Simulation summary

DD-r2SCANH run on La3LuO6 [No. 6], neutral La vacancy (V_La) (site 2 of 3), 30 atoms per supercell finished: computed energy gap between occupied and unoccupied states = 2.649 eV, maximum local spin moment = 0.700 Bohr magnetons